First-principles data

Ca4Cu3Zn [Pmm2], neutral carbon interstitial, vs. pure elements, 32 atoms/cell
functional: MS0
remark: doubtful: it includes the strain energy of another functional's geometry
formation energy: 1.86 eV

Zr2MoSi2 [P4/mbm]
functional: TPSS
density of states within about 0.4 eV of the Fermi level: 0.403 states/eV per atom

TiSnSb [Fddd]
functional: DFT-r2SCAN
density of states within about 0.4 eV of the Fermi level: 0.582 states/eV per atom

6R-TaSe2 [R3m], lead-on-tantalum substitution (site 2 of 2), site fraction 1/8
functional: r²SCAN+rVV10
substitution energy: 3.79 eV